Within PBEsol on HSE06 geometries, substitutional Be on the Ga site complexed with substitutional Ti on the Ga site in beta-gallium oxide (charge +1, spin 1/2, on the Ga site with 4 O at a mean 1.84 Å and the Ga site with 6 O at a mean 2.00 Å, about Cs symmetry, nucleus: O with 1 Be at 1.59 Å and 2 Ga at 1.83 to 1.94 Å, 2.68 Å from the atom with the most spin, mean of 2 alike) is found to have an isotropic part of the ¹⁷O hyperfine tensor of -4.36 MHz, an A_dip(¹⁷O) (A∥ = A_iso + 2A_dip) of -13.5 MHz, a ¹⁷O quadrupolar coupling constant C_Q of 4.26 MHz and a Voronoi spin population of the atom of 0.086 electrons. Within optB88-vdW//rev-vdW-DF2, the reaction Ir(EtCp)(chd)* → Ir(cyclo[CH2CHCHCHCHCH])(EtCp)* + H* on Ir(111) precovered with 5.0 O per nm² (1.61 nm² cell, chd: 1,3-cyclohexadiene) (remark: the same calculation in rev-vdW-DF2 missed its lab check on clean surfaces' barriers) is found to have a transition-state energy relative to that on the clean surface, both referenced to the gas phase of -0.10 eV. Within a mean-field microkinetic model on RPBE//rev-vdW-DF2 (worse than guessing on published processes), thermal ALD of MoSi2 on Mo/Si-terminated tetragonal MoSi2(110) from MoCl4, then Si2H6 (doses: 10 Pa for 2 s then 100 Pa for 10 s, with 5 s purges) (remark: this model missed its lab check; self-limited growth; the amount may depend on the film's assumed reach) is found to have a net growth per cycle (GPC) of Mo at 300 °C of 12 atoms/nm², a net growth per cycle (GPC) of Si at 300 °C of 24 atoms/nm², a net growth per cycle (GPC) of Mo at 400 °C of 14 atoms/nm² and a net growth per cycle (GPC) of Si at 400 °C of 27 atoms/nm². Within rev-vdW-DF2, the reaction CH3OH* → CH3O* + H* on Mo(321) precovered with 3.6 N(CH3)2 per nm² (1.11 nm² cell) (remark: this method missed its lab check on clean surfaces' barriers) is found to have an E_a from the adsorbed reactant of 0.20 eV, a reverse activation energy relative to the separately adsorbed products of 2.03 eV and a transition-state energy relative to that on the clean surface, both referenced to the gas phase of 0.58 eV. Within ωB97X-D3(BJ), gaseous Zr(SiH3)(NMe2)3⁻ (doublet, anion of: tris(dimethylamido)(silyl)zirconium) is found to have a net atomic charge of zirconium in the Hirshfeld scheme of 0.43 e, a net charge on the silyl ligand from Hirshfeld analysis of -0.47 e, a q_min (Hirshfeld, one NMe2 ligand) of -0.35 e, a most positive Hirshfeld (stockholder) charge on a coordinated N(CH₃)₂ group of -0.29 e, a net Hirshfeld spin population at the Zr site of 0.73 and a SiH3 group spin population (Hirshfeld) of 0.13. Within PBEsol on r²SCAN geometries, the recoil ejection of NH from the surface of β-Si3N4(0001) with 6.0 F per nm² alongside 6.0 NH per nm² (kick 25° from the outward normal at a random open azimuth to the group NH as a whole, which has 2 N-Si bonds to the surface and whose N lies 1.32 Å below the highest atom, 1.50 nm² cell at 0 K) (remark: not checked against measurements) is found to have an E_removal (neutral NH to infinite separation, unrelaxed) of 7.86 eV. Within HISS, an O dangling bond on an O with a single Si neighbor near the interface of amorphous SiO2 on single-layer MoS2 (distance from interface 2 into the amorphous SiO2: 3.4 Å) (remark: one site in one model; shallow levels aren't counted) is found to have a charge state of lowest formation energy for E_F at the MoS2 monolayer VBM of 0.00 e and an energetically most favourable defect charge with the Fermi level at the CB edge of a single MoS2 layer of -1 e. The band of the bend of SiH bonded to three Si (8 modes per cell) at the reacting site before the step Si-H* + Mo(NtBu)2(NMe2)2 → Si-Mo(NtBu)2(NMe2)* + HNMe2 on Si(100)-(2×1), with one H on each dimer atom (1.2 nm² cell) was studied in rev-vdW-DF2 (remark: not checked against measurements), where its per-cell infrared absorption intensity for light polarized normal to the surface equals 0.8 km/mol. SiH3Cl* dissociation to SiH3* and Cl* on N(CH3)2-precovered (3.7 nm⁻²), Si-terminated C54-TiSi2(111) (supercell area of 1.36 nm²) was studied in RPBE//rev-vdW-DF2 (remark: an adsorbed state may be short-lived; it may split as it lands; the layer rearranges into a higher form than its reference, and a lower one may exist; the reactant is unbound in this method, so this means little), where its E_a from the adsorbed reactant equals 1.30 eV. a Ga vacancy near the interface of HfO2 on GaAs(110) (3.3 Å into the GaAs from interface 2, the lower (110) face of GaAs against HfO2, at a site bonded to 4 As) was studied in DFT (r2SCAN) (remark: one site in one model; the defect moves or rebonds away from this site; includes a wider rearrangement of the stack; not converged with the cell's size; the same calculation in HSE06 missed its lab check), where its effective correlation energy U_eff at charge state +2 equals -0.55 eV and its effective correlation energy U_eff at charge state +1 equals 0.89 eV. Substitutional Mn on the Ga site in wurtzite gallium nitride (charge +1, spin 3/2, about Cs symmetry, nucleus: Ga with 4 N at 1.93 to 2.02 Å, 3.18 Å from the atom with the most spin) was studied in PBEsol on HSE06 geometries, where its nuclear quadrupole coupling constant (NQCC) of gallium-69 equals 21.4 MHz and its Voronoi spin population of the atom equals 0.008 electrons. Within r²SCAN + T-matrix and Boltzmann transport, substitutional Sr in diamond-cubic germanium (net charge -2, off-centre Sr in the optimised geometry, akin to an interstitial with an adjacent vacancy, scattering by mobile carriers omitted) (remark: this method missed its lab check on dopants that give free carriers; rough, as it's largely extrapolated to long waves; rough, as an atom is too loosely held to be harmonic) is found to have a 300 K lattice thermal conductivity at a defect density of 1E21 cm-3 of 6.48 W m-1 K-1. the aqueous cleavage of the Ge-H bond of Ge(GeH3)3-H (a cluster model of germanium) by water (helped by NH3) (3 further explicit waters, etchant at 1 mol/L, direct path with no adduct) was studied in ωB97M-V/C-PCM//B3LYP-D4 (remark: this method missed its lab check; the change with temperature is unreliable; ωB97M-V's barriers for Ge and SiGe are far above those from measured etch rates), where its common logarithm of the transition-state theory (TST) rate per bond per second in 1 molar etchant at 80 °C equals -12.2. tin dioxide (SnO2) [P42/mnm] (rutile type, tensile loading in the [100] direction, transverse and shear stresses relaxed) was studied in DFT (r2SCAN) (remark: past the first instability in r2SCAN), where its smallest tin–oxygen separation at maximum stress between atoms that were neighbours at zero strain equals 2.05 Å and its maximum Sn–O bond length at peak stress (bonds as defined in the unstrained crystal) equals 2.37 Å. Within RPBE ΔSCF on r²SCAN+rVV10 geometries, an Al atom (in CH3Al; bonded to C, and to 4 W of the surface) of the adsorbed product of the step AlMe2* → AlMe* + Me* (earlier: AlMe3 monomer dissociates at its bond to Me) on adsorbate-free W (110) facet (surface concentration Γ = 0.88 nm⁻²) (remark: not checked against measurements; the product may have lower forms) is found to have a core-level Al 2p3/2 binding-energy shift (relative to Al bonded to 3 C in gaseous AlMe3, after adding the adsorbate-free surface's work function) of -2.68 eV. a bilayer of GaSe-type GaInS2 (S-Ga-In-S from the bottom) on GaSe sliding from AbbA BaaB to AbbA CbbC stacking (sites lettered from the bottom, anions in capitals, strained to a common lattice) was studied in r²SCAN+rVV10 (remark: not checked against measurements), where its lattice constant equals 3.731 Å, its biaxial lattice strain on GaSe equals -0.54 %, its biaxial strain of the GaSe-type GaInS2 (S-Ga-In-S from the bottom) layer equals 0.57 %, its magnitude of the electrostatic potential step across a lone GaSe-type GaInS2 layer on this lattice equals 0.378 V, its change in electrostatic potential difference across the slab (vacuum above minus vacuum below) equals 11.2 mV and its reversible 2D polarisation P_⊥ (half the absolute change in perpendicular dipole moment per unit area) equals 0.049 pC/m. An In atom (bonded to 5 O at 2.06 to 2.33 Å) in a-In–Ga–Zn–O with cation ratio In:Ga:Zn = 4:1:1 (sample 7, generated by quenching, no defect introduced) was studied in HSE06 on r²SCAN geometries (remark: such values missed their lab check, which had only other elements; a learned potential made the glass), where its QCC C_Q for In-115 equals -209 MHz. An O atom (bonded to 2 In and 2 Ga; to 2 In and 1 Ga without the defect; 3.02 Å from the defect) at an O vacancy (charge +2; the missing O was bonded to 1 In and 2 Ga; nearest metals Ga at 2.1 Å, Ga at 2.2 Å, In at 2.9 Å, In at 3.3 Å and Ga at 3.4 Å) in amorphous In-Ga oxide (In:Ga = 1:2) was studied in DFT (r2SCAN) (remark: not checked against measurements; a learned potential made the glass; without the cell's charged background, about 0.2 eV higher per unit of positive charge; with the core hole its sign may differ), where its O 1s binding energy shift without final-state effects, relative to the O average in the defect-free film equals 0.67 eV and its change in the atom's initial-state O 1s binding energy on introducing the defect equals 0.66 eV. La on Zr's site next to N on O's site in HfZrO4 [Pc] (polar orthorhombic phase, Hf and Zr in alternate (001) planes, charge +1, spin 1/2, on the O site with 2 Hf and 2 Zr at a mean 2.19 Å, about C1 symmetry, nucleus: O with 2 Hf at 2.15 to 2.36 Å and 2 Zr at 2.20 to 2.36 Å, 2.54 Å from the atom with the most spin) was studied in hybrid DFT (HSE06), where its ¹⁷O principal hyperfine coupling constant (smallest in magnitude) equals -9.61 MHz, its intermediate-magnitude principal value of the ¹⁷O hyperfine tensor equals -9.66 MHz, its principal component of A(¹⁷O) with the largest absolute value equals -31.2 MHz and its core-polarization contribution to the ¹⁷O isotropic hyperfine coupling constant equals 5.72 MHz. A Zn atom (bonded to 5 O; to 4 O without the defect; 3.76 Å from the defect) at an O vacancy holding one H (charge -1; as H on metal; the missing O was bonded to 2 In and 2 Zn; nearest metals Zn at 1.8 Å, Zn at 1.9 Å, In at 2.1 Å, In at 2.6 Å and Zn at 3.7 Å) in a-In–Ga–Zn–O with cation ratio In:Ga:Zn = 3:1:1 was studied in DFT (r2SCAN) (remark: not checked against measurements; a learned potential made the glass; it may ionize in a larger cell; metals trap two of the electrons, and in HSE06 such forms are almost never as stable as charge +1; without the cell's charged background, about 0.2 eV higher per unit of positive charge; with the core hole its sign may differ), where its Zn 1s binding energy shift without final-state effects, relative to the Zn average in the defect-free film equals -0.21 eV and its change in the atom's initial-state Zn 1s binding energy on introducing the defect equals 0.11 eV. Substitutional Sb on the Mg site in ordered Mg0.5Zn0.5Se [P-4m2] (alloy with an ordered atomic arrangement) was studied in hybrid DFT (HSE06), where its Sb–Se nearest-neighbour bond length for charge 0 equals 2.71 Å, its antimony displacement from the lattice site in the 0 charge state equals 0.77 Å, its Sb–Se nearest-neighbour bond length for charge -1 equals 2.71 Å and its antimony displacement from the lattice site in the -1 charge state equals 0.87 Å. out-diffusion of Si at the ε-TaN(10-11) surface terminated by N (1.2 Si atoms/nm² coverage, out of the favoured site 2.15 to 4.3 Å below the surface into the favoured surface site) was studied in r²SCAN+rVV10 on rescaled rev-vdW-DF2 geometries (remark: not checked against measurements; a host atom moved far off its site; metastable, as a structure with a displaced host atom lies over 1 eV lower; the saddle leads to a state with a displaced host atom; not the effective barrier, as the route passes a lower minimum that would trap the atom), where its transition-state energy relative to the initial state, excluding zero-point energy equals 0.62 eV. Within hybrid DFT (HSE06), O interstitial (O_i) near the interface, o-HfO2(100) on a-SiO2 (z = 1.2 Å into a-SiO2 (z = 0 at interface 1), nearest bonded atoms 2 O at q = +2, 1 Hf and 1 Si at q = -2) (remark: one site in one model; not converged with the cell's size; this method missed its lab check; includes rebonding) is found to have a ΔQ (0/-2) of 20.3 amu^½ Å. substitutional F on the O site in amorphous Ga-Zn-O (Ga:Zn = 1:5) (oxygen position formerly bound to one gallium (1.87 Å) and three zinc atoms (2.02, 2.03, 2.12 Å)) was studied in HISS (remark: a learned potential made the glass; not checked against measurements; one site in one model; one of its charges may have a lower form; the ion has left its site, so it's more like an interstitial near a neutral vacancy; includes a lasting rearrangement of the glass), where its (1+/1-) charge transition level below the CBM equals -0.35 eV.